Within r²SCAN+rVV10//rev-vdW-DF2, the reaction CCHCHCCHC* → CCHCHC* + CHC* on Ru(0001) precovered with 9.8 O per nm² (1.02 nm² cell) (remark: not checked against measurements) is found to have a surface reaction energy ΔE, each adsorbate in its own cell of 0.41 eV. Within r²SCAN+rVV10//rev-vdW-DF2, the reaction CH3NH* → CH3N* + H* on Mo(110) (remark: not checked against measurements) is found to have a surface reaction energy ΔE, each adsorbate in its own cell of -1.12 eV. Within optB88-vdW//rev-vdW-DF2, the reaction Ru(chd)(CO)2* → Ru(CO)2* + chd* on Ru/Si-terminated CsCl-type RuSi(110) (chd: 1,3-cyclohexadiene) (remark: this method puts whole depositions too far uphill) is found to have a surface reaction energy ΔE, each adsorbate in its own cell of 0.21 eV. the reaction SiC* → C* + Si* on Al/Co-terminated CoAl(110) was studied in rev-vdW-DF2 (remark: not checked against measurements), where its surface reaction energy ΔE, each adsorbate in its own cell equals -0.61 eV. Al(C$_{2}$H$_{5}$)Br$_{2}$* → Al(C$_{2}$H$_{5}$)Br* + Br* on the Al-terminated Al$_{3}$Ta(110) surface was studied in optB88-vdW//rev-vdW-DF2 (remark: this method puts whole depositions too far uphill), where its surface reaction energy ΔE, each adsorbate in its own cell equals 0.38 eV. Within rev-vdW-DF2, AlF* + * → Al* + F* on Rh(211), with * a surface site (remark: this method puts whole depositions too far uphill) is found to have a surface reaction energy ΔE, each adsorbate in its own cell of 1.23 eV. Within HSE06-D3(BJ)//r²SCAN+rVV10, the reaction Ga (adatom) + In (top layer) → Ga (top layer) + In (adatom) (an adatom's exchange into the top layer) on clean InAs(110) surface (1.57 nm² surface cell) (remark: not checked against measurements) is found to have an energy change of the reaction of -0.31 eV. The reaction O-H* + Hf(OtBu)4 → O-Hf(OtBu)3* + tBuOH (Hf(OtBu)4 = tetrakis(tert-butoxo)hafnium) at a full inhibitor layer of (dimethylamino)trimethylsilane (bound by SiMe3(NMe2) + H* → SiC3H9* + C2H7N; 2.8 per nm²) on amorphous SiO$_{2}$ surface bearing 4.1 OH groups per nm² (1.45 nm² supercell) was studied in r²SCAN+rVV10 (remark: not checked against measurements; one patch of a glass that a learned potential made; the slab has a lower form), where its ΔE$_{rxn}$ (separated reactants → separated products) equals 0.92 eV. Within optB88-vdW//r²SCAN+rVV10, the reaction butanal → C4H7O* + H* (by C-H scission) on amorphous MoO$_{3}$ with 4.1 × 10¹⁴ OH/cm² (model of Mo native oxide) (1.46 nm² supercell) (remark: not checked against measurements; one patch of a glass that a learned potential made) is found to have a ΔE$_{r}$ for forming the adsorbed products from the non-interacting reactants of -0.47 eV. Within PBE0-D3(BJ) on r²SCAN+rVV10 geometries, the reaction Si-O + NH3 → Si-NH2 + H-O of one molecule with one Si-O bond in amorphous organosilicate dielectric (SiCOH) averaging 0.33 methyl groups per silicon atom (simulated as Si$_{30}$C$_{10}$O$_{55}$H$_{30}$) (one typical bond, r = 1.62 Å, θ(Si–O–Si) = 137°, nearest neighbors of attacked Si: 4 O, of leaving O: 2 Si) (remark: the same calculation in r2SCAN+rVV10 missed its lab check on reaction energies; the glass is a bond-switching model) is found to have an E(product) − E(empty glass) − E(free molecule) of 1.24 eV. the reaction CuCl* + Zn* → ZnCl* + Cu* on Cu(111) was studied in rev-vdW-DF2 (remark: this method puts whole depositions too far uphill), where its surface reaction energy ΔE, each adsorbate in its own cell equals -0.10 eV. the reaction of adsorbed H$_{2}$O with adsorbed Cl to form adsorbed HCl and adsorbed OH on the Al-terminated (100) facet of RuAl was studied in RPBE//rev-vdW-DF2 (remark: not checked against measurements), where its surface reaction energy ΔE, each adsorbate in its own cell equals 0.89 eV. bond cleavage in SiH$_{2}$* yielding SiH* and H* on the Co/Si-terminated (100) facet of CoSi decorated with Si adatoms at 12.8 nm⁻² (surface cell area 1.17 nm²) was studied in rev-vdW-DF2 (remark: not checked against measurements; the surface itself rearranges; the layer rearranges into a higher form than its reference, and a lower one may exist), where its surface reaction energy ΔE, each adsorbate in its own cell equals 0.26 eV. Within r²SCAN+rVV10//rev-vdW-DF2, the elementary step SiF$_{3}$I* → SiF$_{2}$I* + F* over the silicon-terminated (021) facet of C49-phase TiSi$_{2}$ (axis convention a < c < b) (remark: not checked against measurements; a pose with a barely broken bond is lower) is found to have a surface reaction energy ΔE, each adsorbate in its own cell of -0.63 eV. The reaction Mg-O + H2O → Mg-OH + H-O of one molecule with one Mg-O bond in CaMgSi$_{2}$O$_{6}$ glass (at one 2.1 Å bond picked for a low transition state, with the attacked Mg bonded to 4 O, and the leaving O to 1 Si, 1 Mg and 2 Ca at angles of 92°, 97° and 110° to the bond) was studied in r²SCAN+rVV10 (remark: this method missed its lab check on reaction energies; a learned potential made the glass; other bonds change too; the search is unsure in glasses with a metal; the molecule falls apart with next to no barrier; includes a lasting rearrangement of the glass), where its E(product) − E(empty glass) − E(free molecule) equals -0.61 eV. Within r²SCAN+rVV10, the reaction H* + H* → H2(g) (recombinative desorption) at the two atoms of one dimer (Si-H and Si-H) on otherwise bare Si$_{0.5}$Ge$_{0.5}$(001)-2×1 surface, biaxially strained by −2.0% to match the in-plane lattice of Si (2.36 nm² surface cell) (remark: not checked against measurements; one random arrangement of the alloy) is found to have an energy of reaction to the separated products of 2.00 eV, a reaction energy to the adsorbed products, before desorption of 1.94 eV and a ΔE$_{des}$ of the gaseous product of 0.06 eV. the reaction CH3CO* + O* → CH2CO* + OH* on Ir(211) was studied in RPBE//rev-vdW-DF2 (remark: not checked against measurements), where its surface reaction energy ΔE, each adsorbate in its own cell equals 0.40 eV. The reaction Si-H + NH3 → Si-NH2 + H2 of one molecule with one Si-H bond in hydrogenated amorphous silicon carbide (SiC:H) with 42% H (modelled as Si40C44H60) (mean over 3 typical bonds) was studied in rev-vdW-DF2 on r²SCAN+rVV10 geometries (remark: the same calculation in r2SCAN+rVV10 missed its lab check on reaction energies; the glass is a bond-switching model), where its ΔE$_{rxn}$ (vs. free molecule + empty glass, by-product removed to the gas phase, negative = favourable) equals 0.07 eV. The reaction Ru(tmm)(CO)3 → Ru(tmm)(CO)2* + CO* (Ru(tmm)(CO)3 = tricarbonyl(trimethylenemethane)ruthenium) at a full inhibitor layer of bis(dimethylamino)dimethylsilane (bound by SiMe2(NMe2)2 → SiC6H17N2* + ½ H2; 0.7 per nm²) on clean Co(0001) (1.47 nm² supercell) was studied in optB88-vdW//r²SCAN+rVV10 (remark: not checked against measurements), where its ΔE$_{r}$ for forming the adsorbed products from the non-interacting reactants equals -2.42 eV. Within RPBE//rev-vdW-DF2, N loss from TiHNCl* to give TiHCl* and N* on N/Ti-terminated TiN(100) (remark: this method puts whole depositions too far uphill) is found to have a surface reaction energy ΔE, each adsorbate in its own cell of 2.96 eV. Within optB88-vdW//rev-vdW-DF2, O atom transfer from adsorbed CO$_{2}$ to the Si-terminated (112) surface of tetragonal WSi$_{2}$, leaving CO* (remark: not checked against measurements; the surface itself rearranges) is found to have a surface reaction energy ΔE, each adsorbate in its own cell of -0.17 eV. Within r²SCAN+rVV10//rev-vdW-DF2, the reaction MoHCp2* → MoCp2* + H* on Si-terminated tetragonal MoSi2(112) (remark: this method puts whole depositions too far uphill) is found to have a surface reaction energy ΔE, each adsorbate in its own cell of -0.46 eV. Within optB88-vdW//rev-vdW-DF2, the reaction CO* → C* + O* on W(110) (remark: not checked against measurements) is found to have a surface reaction energy ΔE, each adsorbate in its own cell of -1.81 eV. The reaction Zr-O + HCl → Zr-Cl + H-O of one molecule with one Zr-O bond in ZrO$_{2}$ glass (mean value for 3 representative bonds) was studied in r²SCAN+rVV10 (remark: this method missed its lab check on reaction energies; a learned potential made the glass; the search is unsure in glasses with a metal; many such bonds gave no path; at some sites the attacked bond doesn't fully break; at some sites it includes a lasting rearrangement of the glass), where its E(product) − E(empty glass) − E(free molecule) equals 1.04 eV.